Simulation summary

At the r²SCAN+rVV10 level, HfCl4 adsorbed on bare TiN(100) (coverage 0.86 per nm², intact) shows a minimum Cl-Ti distance between adsorbate Cl and surface Ti of 2.61 Å, a minimum Hf-N distance between adsorbate Hf and surface N of 2.02 Å and a largest change in hafnium-chlorine bond length on adsorption of 0.150 Å.

At the r²SCAN+rVV10 level, TiCl4 adsorbed on bare anatase TiO2(101) (coverage 0.86 per nm², intact) shows a minimum Cl-Ti distance between adsorbate Cl and surface Ti of 2.41 Å, a minimum Ti-O distance between adsorbate Ti and surface O of 1.90 Å and a largest change in titanium-chlorine bond length on adsorption of 0.375 Å.

At the r²SCAN+rVV10 level, HCl adsorbate on a clean TiC(100) substrate (coverage 0.82 per nm², reacted: split into Cl (on Ti) and H (on C), 1 Cl-H bond opened) shows a minimum Cl-Ti distance between adsorbate Cl and surface Ti of 2.53 Å and a minimum H-C distance between adsorbate H and surface C of 1.09 Å.

At the rev-vdW-DF2 level, SiHCl$_2$ on Si-terminated C54 TiSi$_2$(111) with preadsorbed CH$_3$CH(CH$_3$)O (4.4 nm⁻²) (A = 1.36 nm²) (remark: the surface itself rearranges; the layer rearranges into a higher form than its reference, and a lower one may exist; an adsorbed state may be short-lived; the layer has a lower arrangement that the search missed; the search may have missed a lower arrangement of the layer) shows a nearest surface Ti distance from adsorbate Cl of 2.77 Å, a shortest adsorbate-surface Si-Si bond length of 2.34 Å, a r(Cl–Si) within the adsorbate of 2.13 Å and a r(Si–H) within the adsorbate of 1.48 Å.

According to RPBE, HCl adsorbed on the bare (0001) facet of Ti (coverage 0.84 per nm², reacted: split into Cl (on Ti) and H (on Ti), 1 Cl-H bond opened) (remark: the slab's magnetism is unchecked) has a minimum Cl-Ti distance between adsorbate Cl and surface Ti of 2.54 Å.

According to rev-vdW-DF2, HCl on Si/Ti-terminated Ti$_5$Si$_3$(0001) (remark: the program warned about an electronic state) has a nearest surface Ti distance from adsorbate Cl of 2.64 Å and a r(Cl–H) within the adsorbate of 1.30 Å.

According to r²SCAN+rVV10, atomic Cl adsorbed on bare tetragonal SrTiO3(001), TiO2-ended (adsorbate density 0.83 nm^-2) (remark: a self-trapped state could be lower; the gap nearly closes, so it's sensitive to the cell and method; the real surface's reconstruction is left out) has a minimum Cl-Ti distance between adsorbate Cl and surface Ti of 2.25 Å.